DFT results

r²SCAN+rVV10 gives near-interface trivalent silicon (two Si back bonds, one O back bond), Al2O3 on Si(001) (0.6 Å into the Si from interface 2, the lower (001) face of Si against Al2O3, total charge 0, reaction: Si• + HCl → Si-Cl + H) (remark: one path at one site in one model; the released atom ends up bonded, not free; an end point may not be fully relaxed; more than one step, with one saddle converged; not checked against measurements) an energy of the transition state relative to the neutral dangling bond alone and HCl in the gas of 0.51 eV. LC-ωPBE predicts that a Ge dangling bond backed by two Si and one Ge near the interface of SiO2 on relaxed Si0.75Ge0.25(001) (0.9 Å into the Si0.75Ge0.25 from interface 1, total charge 0, reaction: Ge• + HCl → Ge-Cl + H) (remark: one path at one site in one model; the released atom ends up bonded, not free; an end point may not be fully relaxed; more than one step, with one saddle converged; not checked against measurements) has an energy of the transition state relative to the neutral dangling bond alone and HCl in the gas of 1.56 eV.